Simulation summary

- Si substitution for Al at the Al-terminated θ-CuAl₂(001) ∥ Ta-terminated WC-type TaN(0001) CSL interface, interfacial solute density of one atom per 1.08 nm², 3:15 surface cells in coincidence at 15°, TaN side strained by 0.1% and -3.7%: r2SCAN meta-GGA (remark: this method missed its lab check; an idealized interface, with no sites tried inside the TaN; may depend strongly on the coverage; the host has moments that may be an artifact; the conductor would break within itself first; the fracture surfaces are metastable) effect of solute on work of separation, per solute atom, Rice-Wang (positive = cohesion-enhancing, negative = embrittling), CuAl₂-side fracture surface carrying the solute -0.12 eV, change in work of separation per unit area, solute on the CuAl₂ fracture surface -0.02 J/m²
- amorphous InGaZnO4 with 6.9 OH per nm², band of the O-H stretch of hydrogen-bonded OH bonded to Ga and In (one mode per cell) at the reacting site before the step O-H* + AlMe3 → O-AlMe2* + CH4, 1.2 nm² cell: r²SCAN+rVV10 (remark: not checked against measurements; one small patch, and a learned potential made the glass) integrated IR absorption intensity per cell, polarised along the surface normal 9.3 km/mol
- structurally amorphous Ru₃₀W₄₅N₂₅, melt-quench model, fixed atomic positions: PBEsol + Kubo-Greenwood (remark: the same calculation in r2SCAN missed its lab check on glasses; a learned potential made the glass) residual resistivity 168 μΩ-cm
- Nb in place of one Si atom 5.0 Å below the Ni/Si-terminated NiSi(010) surface, axes b < a < c: rev-vdW-DF2 vertical offset of Nb above the highest atoms of the clean substrate -4.80 Å, Nb offset from the lattice site 0.37 Å, nearest Nb–Ni separation 2.41 Å, nearest Nb–Si separation 2.74 Å, Bader net atomic charge Q(Nb) 1.16 e, max. host atom displacement 0.46 Å
- Ta₅N₆ (space group P6₃/mcm), indium atom occupying a tantalum lattice site (In_Ta), energetically preferred site among the inequivalent ones: optB86b-vdW on r²SCAN geometries (remark: not checked against measurements) defect formation energy of dissolved In, chemical potentials fixed by bulk In and bulk Ta 3.60 eV
- Mn replacing Al at the coincidence-site interface joining the (110) face of NiAl to a graphene bilayer, solute density one per 1.04 nm², 9:20 coincidence cell, 30° rotation, graphene strained by 0.8% and -1.2%: RPBE+D4 (remark: the same calculation in r2SCAN missed its lab check; an idealized interface, with no sites tried inside the graphene) effect of solute on work of separation, per solute atom, Rice-Wang (positive = cohesion-enhancing, negative = embrittling), NiAl-side fracture surface carrying the solute 0.01 eV
- CdMg₃Te₄ (space group P4̄3m), interstitial phosphorus (Pᵢ), chemically ordered alloy: r²SCAN+rVV10 with HSE06 band edges (remark: a lower state may be missing) lowest stable net charge -1 e
- Zn-substituted AlP (F-43m, 3.12% Zn occupancy on the Al site, 7.6×10²⁰ cm⁻³), neutral dopants in a periodic supercell, undoped r2SCAN lattice parameters, without SOC: r2SCAN meta-GGA (remark: not checked against measurements) penetration of the Fermi level into the valence band 0.115 eV, conduction band edge energy measured from the Fermi level 1.994 eV